| crystal | space group | system | theory | remark | result |
|---|---|---|---|---|---|
| amorphous In-Zn-O with In:Zn = 1:3 | - | O atom (neighbours Zn at 1.91 Å (which has 4 O), Zn at 1.92 Å (3 O), Zn at 2.12 Å (5 O), Zn at 2.15 Å (5 O); 3.43 Å from the defect) at an O vacancy (charge +1; the missing O was bonded to 1 In and 3 Zn; nearest metals Zn at 1.9 Å, Zn at 2.0 Å, Zn at 2.4 Å, In at 2.6 Å and Zn at 3.1 Å) | r2SCAN | not checked against measurements; a learned potential made the glass; it may ionize in a larger cell; this form is never the stable one in HSE06 | isotropic ¹⁷O hyperfine coupling -20.2 MHz; principal ¹⁷O hyperfine value (smallest in size) -14.2 MHz; principal ¹⁷O hyperfine value (middle in size) -14.4 MHz; principal ¹⁷O hyperfine value (largest in size) -32.1 MHz |
| BHN(C(CH3)(NCH3))(CH3)* → Me-amd* + BH* on the Ru(10-15) surface | - | Me-amd: N,N'-dimethylacetamidinate | harmonic transition-state theory on r2SCAN+rVV10//rev-vdW-DF2 | the same calculation in rev-vdW-DF2 missed its lab check on barriers; the barrier may be far too high, as the path may not begin at the reactant's lowest pose | log10 of the backward rate constant in s⁻¹ (300 °C, per site at unit coverages) 3.6 |
| F⁻-assisted hydrolysis of the Si–N bond in the silicon nitride cluster model Si(NH2)2F-NHSiH3 in aqueous solution | - | microsolvated by 3 extra waters, 1 mol/L etchant, associative route, not the most favorable path found | LC-ωPBE-D3(BJ)/SMD//B3LYP-D4 | this method missed its lab check; ωB97M-V's Si-N barriers are far below those from measured etch rates | Gibbs energy barrier at 25 °C (largest rise from the reactants or any minimum reached first) 68.9 kJ/mol |
| cubic Ir | Fm-3m | (310) surface plane, 15.8 Å slab, with a stepped cut in a cell of 7.19 × 7.19 Å at 115°, for the Ir atom 0.98 Å below the outermost atom | r2SCAN | - | Bader charge -0.09 e; shortest Ir-Ir distance 2.659 Å |
| layered hexagonal (held flat) AlN with In on 33.3% of the cation sites | - | clamped to the wurtzite phase's (0001) plane at 0% biaxial strain, one quasi-random Al32In16N48 cell | PBEsol | not checked against measurements | energy relative to the wurtzite film 494.1 meV per formula unit |
| a 6-atom Ir cluster on bare RuO2(110) | - | unreacted with the surface | r2SCAN+rVV10 | this method missed its lab check; the slab's magnetism may be an artefact | energy of the heaped or upright form less the flat-lying form 0.25 eV |
| HfO2(-111) (monoclinic, hydroxylated, terminal OH 2.3/nm², bridging OH 2.3/nm²) | - | band of the torsion of OH bonded to Hf (one mode per cell) at the reacting site before the step (O)2HfCl2* + H2O → (O)2HfCl(OH)* + HCl (earlier: HfCl4 binds at O-H and loses Cl as HCl, then the grafted group loses Cl as HCl to another O-H), 1.3 nm² per periodic cell | rev-vdW-DF2 | not checked against measurements | infrared intensity (per cell, field normal to the surface) 26 km/mol |
| a-InGaZnO (In:Ga:Zn = 2:1:2) | - | O atom (bonded to 1 Ga and 2 Zn; to 1 Ga and 3 Zn without the defect; 2.88 Å from the defect) at an O vacancy (charge +2; the missing O was bonded to 1 In and 2 Ga; nearest metals Ga at 2.6 Å, In at 2.7 Å, Ga at 2.8 Å, Zn at 3.3 Å and Ga at 3.3 Å) | LAK on r2SCAN geometries | such values missed their lab check; a learned potential made the glass | quadrupole coupling C_Q of ¹⁷O -2.70 MHz |
| gas-phase dissociative electron attachment e⁻ + GaCl2(NHtBu) → GaCl2 + NHtBu⁻ | - | - | r2SCAN-D4//ωB97X-D3(BJ) | not checked against measurements | thermochemical threshold energy at 0 K 2.58 eV |
| ZrO2 in the monoclinic P21/c phase | - | epitaxially strained to the (011) plane of the polar phase at +1% biaxial strain, in its own lowest-energy orientation | LDA | not checked against measurements | mean static permittivity (at fixed strain) 21.2; static permittivity normal to the film (at fixed strain, with its long axis in the film's plane and its twofold axis at about 45° to the film's normal) 23.2; mean optical permittivity 5.39; lowest principal static permittivity (at fixed strain) 16.8; middle principal static permittivity (at fixed strain) 23.2; highest principal static permittivity (at fixed strain) 23.6 |
| C2H2 adsorbed on the Co (0001) facet | - | - | rev-vdW-DF2 | - | shortest bond from adsorbate C to surface Co 1.99 Å; C-H bond length within the adsorbate 1.10 Å; C-C bond length within the adsorbate 1.40 Å |
| beta-Si3N4 | P63/m | Ge on Si's site, neutral | r2SCAN + T-matrix | not checked against measurements; this method makes the pure crystal's conductivity far too high | resonant phonon-scattering frequency 5.4 THz |
| Ni_5 cluster supported on a MoSe2 monolayer | - | - | r2SCAN+rVV10 | this method missed its lab check; reactions weren't searched for, so a lower one may exist | energy of a form that breaks surface bonds, relative to the lowest intact form -2.52 eV |
| Ni2Al3 | P-3m1 | (10-12) surface, outer planes as cut: AlNi/AlNi/Al/AlNi at depths of 0.0/0.5/1.3/2.0 Å, axes: 4.0 × 4.0 × 4.9 Å | r2SCAN+rVV10//rev-vdW-DF2 | not checked against measurements | surface energy (at mid-range chemical potentials) 2.97 J/m2 |
| clean GaN(11-20) | - | reaction N2H4(g) → N2H3* + H* (dissociative adsorption; N2H3 goes to the Ga atom and H to the N atom) at two bonded surface atoms (bare Ga and bare N), 1.14 nm² cell | r2SCAN+rVV10 | charges from the smooth valence density | total Bader charge of the atoms that came from the gas (at the transition state) 0.00 e; total Bader charge of the atoms that came from the gas (with the products adsorbed) -0.04 e |
| dissociative electron ionisation of an isolated SeBr3 molecule giving neutral SeBr2, Br⁺ and 2 outgoing electrons | - | - | PBE0-D3(BJ)//ωB97X-D3(BJ) | not checked against measurements | thermochemical threshold energy at 0 K 12.68 eV |
| the gas-phase reaction TaCl4(OPh) → TaCl4 + OPh | - | - | a collision-limit estimate on r2SCAN-D4//PBE0-D3(BJ) | not checked against measurements | log10 of an upper bound on the high-pressure rate constant in s⁻¹ (200 °C) -14.7; log10 of an upper bound on the high-pressure rate constant in s⁻¹ (300 °C) -8.7; log10 of an upper bound on the high-pressure rate constant in s⁻¹ (400 °C) -4.5 |
| the aqueous equilibrium [Hf(OH)2(H2O)6]²⁺ + C6H8O7 ⇌ [Hf(C6H6O7)(H2O)5]²⁺ + 3 H2O | - | ligand, in any protonation state: citrate | r2SCAN-D4/SMD//B3LYP-D4 with no outer waters | not checked against measurements, and ωB97M-V/SMD's mean absolute error on binding constants is 8.1 log units | log10 of the equilibrium constant at 25 °C 9.8 |
| Mo interstitial impurity inside a free-standing trigonal-prismatic (2H) MoTe2 monolayer | - | - | r2SCAN+rVV10 with spin–orbit coupling | such values missed their lab check | transition level above valence band (0/-1) 1.00 eV; transition level below conduction band (0/-1) 0.04 eV; transition level relative to the vacuum level (0/-1) -3.95 eV; transition level above valence band (-1/-2) 1.52 eV; transition level below conduction band (-1/-2) -0.49 eV; transition level relative to the vacuum level (-1/-2) -3.42 eV |
| 3C-SiC:P (F-43m, [P] = 1.8×10²¹ cm⁻³, 3.7% of C sites) | - | periodic dopants in the neutral charge state, lattice vectors of the r2SCAN-relaxed undoped host, spin-orbit effects omitted | r2SCAN | not checked against measurements | Fermi level above the conduction band edge (undoped host with as many electrons in jellium) 0.712 eV |
| gas-phase dissociation Ru(allyl)Br → RuBr + allyl | - | - | r2SCAN-D4//ωB97X-D3(BJ) | not checked against measurements | bond dissociation energy at 0 K 3.19 eV |
| reaction MoH2(Cp)* → MoH(Cp)* + H* on Si-terminated tetragonal MoSi2(112) | - | - | r2SCAN+rVV10//rev-vdW-DF2 | this method puts whole depositions too far uphill | reaction energy (each species adsorbed separately) -1.10 eV |
| Mo | Im-3m | Mo vacancy at the top of the slip by 1/2[11-1] on (112) | RPBE on r2SCAN geometries | not checked against measurements; may be too low, as whole planes slid | segregation energy (on the site nearest the fault plane, negative if bound) -1.554 eV |
| gaseous HfI4 | - | name: hafnium tetraiodide | PBE0-D3(BJ)//ωB97X-D3(BJ) | not checked against measurements; probably a little low, as the bonds to iodine come out too short | vertical electron affinity 1.26 eV; anion vertical detachment energy 1.92 eV |